r²SCAN predicts that ordered Mg0.25Hg0.75Se [R3m, #160] has a theoretical density of 6.792 g cm⁻³, a mean nearest-neighbour distance of 2.641 Å, a unit-cell parameter a of 4.343 Å, a lattice parameter c of 42.30 Å and a mean Se-site bond distance (CN = 4) of 2.655 Å.
GGA-PBEsol gives LiTlO [Pmmn, #59] (remark: doubtful) a one-third of the trace of the high-frequency dielectric tensor of 8.582 and a polarization-averaged long-wavelength refractive index of 2.929.
MS-B86bl gives CaCdPH [R-3m, #166] a hole effective mass (harmonic mean over directions) of 0.282 m_e.
GGA-PBEsol gives 21R-silicon carbide a hole effective mass (harmonic mean over directions) of 0.622 m_e. As measured, SiC (phase not stated) has a hole mass of 1 m_e (mean value).
HSE06 predicts that rhombohedral barium bismuthate [R-3, #148] (remark: doubtful: the cell's symmetry or starting geometry may have kept it from a lower structure) has a computed E_gap of 0.98 eV.
WC predicts that γ-brass Au9In4 (under biaxial strain of +3% in the (001) plane) has a density of electronic states g(E) within roughly 0.4 eV on either side of the Fermi level of 0.268 states/eV per atom.
HSE06 gives Fe2Pt5Zn [I4/mmm, #139] (magnetic ordering: ferromagnetic) a net magnetization of 1.04 Bohr magnetons per atom.
GGA-PBEsol gives Eu2Zn7Al [P-4m2, #115] (ε_[110] = +1%, uniaxial) a DOS spin polarization near EF of 55.99 %, a highest spin magnetic moment among all atomic sites of 6.731 Bohr magnetons, a strain energy of 0.409 meV atom⁻¹ and a uniaxial normal stress (compression negative) of 0.633 GPa.
rev-vdW-DF2 predicts that V2CAs2 [R-3m, #166] (under biaxial strain of -1.5% in the (0001) plane) has a computed E_gap of 0.00 eV.
HSE06 predicts that ordered In0.5Ga0.5P0.5As0.5 [Pmm2, #25] ((001)-plane biaxial strain: +1.6%, cell clamped out of plane) has a computed E_gap of 0.94 eV.
GGA-PBEsol predicts that Mg6O5Se [C2/m, #12] has a one-third of the trace of the high-frequency dielectric tensor of 3.895 and a polarization-averaged long-wavelength refractive index of 1.974.
BLYP gives Hf2CoCu3Al2 [P3m1, #156] (remark: doubtful: it includes the strain energy of another functional's geometry) a formation energy from the elements of -0.36 eV per atom.
M05 gives ScSiIO6 [P312, #149] a computed minimum direct band gap of 3.747 eV and an optical transition energy (median) of 7.363 eV.
r²SCAN predicts that Hf3Pt4 [I4/mmm, #139] has a density of electronic states g(E) within roughly 0.2 eV on either side of the Fermi level of 0.554 states/eV per atom.
TPSSh gives C8H20AuF6N4P [C2/m] (at 4 GPa) (remark: doubtful: the k-points may have missed a band edge, or a crossing of bands) a computed minimum direct band gap of 4.503 eV.
GGA-PBEsol gives YCuCoGe2 [I-4m2, #119] a theoretical density of 7.457 g cm⁻³, a mean nearest-neighbour distance of 2.499 Å, a unit-cell parameter a of 3.999 Å, a lattice parameter c of 9.932 Å and a mean Cu-site bond distance (CN = 4) of 2.351 Å.
PBEsol+DMFT predicts that Na2ScCrO4 [P2/m, #10] has a largest long-lived d-shell local moment in the paramagnetic state of 2.933 Bohr magnetons and an instantaneous d-shell moment (maximum over sites) of 3.072 Bohr magnetons.
r²SCAN gives ordered PbZnS0.5Se1.5 [R3m, #160] a hole effective mass (harmonic mean over directions) of 0.588 m_e.
TM predicts that ordered SnS0.4Se0.2Te0.4 [R-3m, #166] (at a pressure of 2 GPa) has a V/N of 26.1 Å³ per atom.
SCAN gives Li2TlGaSe4 [I-42m] (+4.5% shear strain between [001] and [110]) a computed E_gap of 0.94 eV.
GGA-PBEsol gives CaCrCoC2 [I-4m2] (spins parallel) a computed E_gap of 0.00 eV.
HSE06 predicts that CsTlAg2Br4 [I222] (remark: doubtful: this method may have relaxed the cell to another structure than the given one; without LO-TO splitting) has a highest optical phonon frequency at Γ of 226 cm-1.
MACE-MPA-0 (machine-learned potential) predicts that ZrMnIr [Imma] has a V/N of 16.1 Å³ per atom.
BEEF-vdW predicts that Cu2HfSSe2 [C2/m] has a computed minimum direct band gap of 0.783 eV.
rSCAN gives BaIrGeO6 [P312, #149] ((0001)-plane biaxial strain: +2%, cell clamped out of plane) a net magnetization of 0.33 Bohr magnetons per atom.
r²SCAN gives Al6N2P3Sb [Pm, #6] a R at 589 nm of 24.84 %, a 589 nm refractive index of 2.947, an extinction coefficient at 589 nm of 0.325, a 193 nm refractive index of 2.067 and an extinction coefficient at 193 nm of 2.329.
MACE-MPA-0 (machine-learned potential) predicts that Fe2Co3Ge [P-3m1, #164] has a lowest optical-branch frequency at the BZ center (negative for an imaginary mode) of 141.2 cm-1.
LAK predicts that V2Ni7 [C2/m, #12] (remark: doubtful: it includes the strain energy of another functional's geometry) has a formation energy from the elements of 0.05 eV per atom.
HSE06 predicts that FeCo2PtN [P4/mmm, #123] (under biaxial strain of +1% in the (001) plane) has a net magnetization of 1.41 Bohr magnetons per atom.
r²SCAN gives Sn7Se6Te [C2/m, #12] a formation energy from the elements of -0.38 eV per atom.
HSE06 gives MnCo3Pt2Ni2 [P-4m2, #115] (at a pressure of 8 GPa) a computed E_gap of 0.00 eV.
PBEsol+DMFT gives Ti3Au2In [P4/mmm, #123] (at a pressure of 8 GPa) a largest long-lived d-shell local moment in the paramagnetic state of 0.391 Bohr magnetons, an instantaneous d-shell moment (maximum over sites) of 1.700 Bohr magnetons and a mass enhancement factor of 1.384.